Computed values

| Crystal | Symmetry | Case | Method | d_NN(Pd) at the dislocation core [Å] | Loewdin partial charge of the palladium atom at the dislocation core [e] | Distance of the lowest-energy site from the dislocation core centre [Å] | Percentage excess in Voronoi volume at its preferred site in the pristine core [%] |
|---|---|---|---|---|---|---|---|
| Al | Fm-3m | Pd solute substituting for Al at the edge dislocation with Burgers vector 1/2⟨110⟩, b = 1/2⟨110⟩, ξ ∥ ⟨112⟩, (111) glide plane, defect repeated periodically every 9.8 Å along the line | PBEsol | 2.62 | 0.50 | 3.6 | -2.0 |
| Rh | Fm-3m | Pd on Rh's site at the 1/2⟨110⟩ 60° dislocation, Burgers vector 1/2⟨110⟩, line along ⟨110⟩, glide plane (111), one defect per 8.0 Å of line | PBEsol | 2.61 | 0.22 | 3.0 | 7.3 |